Calculated properties

crystal	case	functional	remark	quadrupole coupling C_Q of ²H [MHz]	field-gradient asymmetry η
a-InGaZnO4 model prepared by cooling at 270 K/ps	H atom (neighbours In at 1.85 Å (which has 5 O), In at 1.93 Å (5 O); nearest O at 2.48 and 2.60 Å) at interstitial H (charge -1; as H on metal; nearest metals In at 1.8 Å, In at 1.9 Å, In at 2.6 Å, Zn at 3.2 Å and In at 3.6 Å)	LAK on r2SCAN geometries	such values missed their lab check, which had only other elements; a learned potential made the glass; usually not the lowest form at this charge	0.057	0.40